First-principles data

r²SCAN on r²SCAN+rVV10 geometries predicts that a surface Zn atom (bonded to 3 O; 1.5 Å below the adsorbate-free surface's top heavy atom) beside reacted AlMe3 (split into C2H6Al (on O) and CH3 (on Zn)) on hydroxylated wurtzite ZnO(0001) surface with 5.6 OH per nm² in bridge sites (surface concentration Γ = 0.92 nm⁻²) (remark: the slab has an unscreened polarization field; other products may be lower) has a Zn Bader charge (ground state) of 1.25 e and a q_Bader(Zn) with the core hole (hole charge included) of 1.83 e.